Calculations on Na3TlCl6 [P-31c, #163] with r2SCAN+rVV10 yield an occupation n_6s per Tl atom of 1.0, a barycentre of the filled part of the Tl 6s band referenced to the valence band edge Ev of -5.26 eV, an occupation n_6p per Tl atom of 1.3, an occupation n_3p per Cl atom of 5.6 and a barycentre of the filled part of the Cl 3p band referenced to the valence band edge Ev of -0.87 eV. Calculations on Ti3Ru2Rh [P4/mmm] with r²SCAN yield an occupation n_3d per Ti atom of 2.7, a Ti 3d-band center vs. EF (occupied states) of -3.00 eV, an occupation n_4d per Ru atom of 7.4, a Ru 4d-band center vs. EF (occupied states) of -3.32 eV, an occupation n_4d per Rh atom of 8.3 and a Rh 4d-band center vs. EF (occupied states) of -3.72 eV. With r2SCAN+rVV10, we obtain for K2YPaS4 [P2/m] an occupation n_3p per K atom of 6.0, a K 3p-band center vs. EF (occupied states) of -15.29 eV, an occupation n_4d per Y atom of 1.8, an occupation n_6d per Pa atom of 2.5, an occupation n_5f per Pa atom of 1.9 and a Pa 5f-band center vs. EF (occupied states) of -1.06 eV. With r²SCAN, we obtain for La2CoIr3As4 [P-4m2, #115] an occupation n_5d per Ir atom of 8.0, an Ir 5d-band center vs. EF (occupied states) of -3.12 eV, an occupation n_4s per As atom of 1.5, an As 4s-band center vs. EF (occupied states) of -12.06 eV, an occupation n_4p per As atom of 3.5 and an As 4p-band center vs. EF (occupied states) of -4.54 eV. Calculations on Pt7ZnBi2P2 [I4/mmm, #139] with r²SCAN yield an occupation n_6p per Bi atom of 3.0, a Bi 6p-band center vs. EF (occupied states) of -3.50 eV, an occupation n_3p per P atom of 3.5 and a P 3p-band center vs. EF (occupied states) of -4.84 eV. With r²SCAN, we obtain for LaCu4Ag [F-43m, #216] an occupation n_4d per Ag atom of 9.7 and an Ag 4d-band center vs. EF (occupied states) of -5.00 eV. Calculations on Y3Cu4B4C3 [I4/mmm, #139] with r²SCAN yield an occupation n_4d per Y atom of 1.9, an Y 4d-band center vs. EF (occupied states) of -3.44 eV, an occupation n_3d per Cu atom of 9.6, a Cu 3d-band center vs. EF (occupied states) of -3.50 eV, an occupation n_2p per B atom of 2.7 and a B 2p-band center vs. EF (occupied states) of -4.36 eV. With r²SCAN, we obtain for Au2AgIn [Fm-3m, #225] an occupation n_5d per Au atom of 9.7, an Au 5d-band center vs. EF (occupied states) of -4.77 eV, an occupation n_4d per Ag atom of 9.8, an Ag 4d-band center vs. EF (occupied states) of -4.81 eV, an occupation n_5s per In atom of 1.4 and an In 5s-band center vs. EF (occupied states) of -6.24 eV. Calculations on TlAg2MoCl6 [R-3] with r2SCAN+U+rVV10 yield an occupation n_6s per Tl atom of 2.0, a barycentre of the filled part of the Tl 6s band referenced to the valence band edge Ev of -3.64 eV, an occupation n_6p per Tl atom of 0.7, an occupation n_4d per Ag atom of 9.9, a barycentre of the filled part of the Ag 4d band referenced to the valence band edge Ev of -1.70 eV and an occupation n_4d per Mo atom of 4.5. With r²SCAN, we obtain for RbKReH9 [Pnma] an occupation n_1s per H atom of 1.2 and a barycentre of the filled part of the H 1s band referenced to the valence band edge Ev of -1.11 eV. With r2SCAN+U, we obtain for CsFePaO5 [C2/c, #15] an occupation n_5p per Cs atom of 5.9, a barycentre of the filled part of the Cs 5p band referenced to the valence band edge Ev of -6.29 eV, an occupation n_3d per Fe atom of 5.7, a barycentre of the filled part of the Fe 3d band referenced to the valence band edge Ev of -4.95 eV, an occupation n_6d per Pa atom of 1.6 and a barycentre of the filled part of the Pa 6d band referenced to the valence band edge Ev of -3.16 eV. Calculations on InAl3Sb4 [P-43m] with r2SCAN+rVV10 yield an occupation n_5s per In atom of 1.1, a barycentre of the filled part of the In 5s band referenced to the valence band edge Ev of -5.84 eV, an occupation n_5p per In atom of 1.9, an occupation n_3p per Al atom of 1.9, an occupation n_5s per Sb atom of 1.4 and a barycentre of the filled part of the Sb 5s band referenced to the valence band edge Ev of -9.41 eV. Calculations on Co3Ni2Pt2 [C2/m, #12] with r²SCAN yield an occupation n_3d per Co atom of 7.7, a Co 3d-band center vs. EF (occupied states) of -2.82 eV, an occupation n_3d per Ni atom of 8.8, a Ni 3d-band center vs. EF (occupied states) of -2.10 eV, an occupation n_5d per Pt atom of 9.0 and a Pt 5d-band center vs. EF (occupied states) of -4.07 eV. Calculations on La4Y5Sc2 [C2/m] with r²SCAN yield an occupation n_3d per Sc atom of 1.6 and a Sc 3d-band center vs. EF (occupied states) of -0.80 eV. With r2SCAN+U+rVV10, we obtain for RbK2Cu2Cl6 [C2/m, #12] an occupation n_4p per Rb atom of 6.0, a Rb 4p-band center vs. EF (occupied states) of -9.84 eV, an occupation n_3p per K atom of 6.0, a K 3p-band center vs. EF (occupied states) of -12.76 eV, an occupation n_3d per Cu atom of 9.6 and a Cu 3d-band center vs. EF (occupied states) of -2.65 eV. Calculations on LaSc2Ag2Sn2 [R-3m, #166] with r²SCAN yield an occupation n_4d per Ag atom of 9.7, an Ag 4d-band center vs. EF (occupied states) of -5.83 eV, an occupation n_5s per Sn atom of 1.4, a Sn 5s-band center vs. EF (occupied states) of -7.89 eV, an occupation n_5p per Sn atom of 3.3 and a Sn 5p-band center vs. EF (occupied states) of -2.53 eV.